substitutional Cu on Al sites at the Σ3 (112)[1-10] STGB in CsCl-structured NiAl, 4.98 at/nm² of solute | r²SCAN | shortest Cu-Al distance: 2.44 Å | shortest Cu-Ni distance: 2.45 Å | Bader charge of the Cu solute: -0.35 e | expansion normal to the boundary, relative to the clean one: -0.09 Å
Cu at the Σ5 (210)[001] symmetric tilt grain boundary of Al (fcc), interstitial impurity, 1.12 impurity atoms per nm² | r²SCAN | shortest Cu-Al distance: 2.44 Å | expansion normal to the boundary, relative to the clean one: 0.10 Å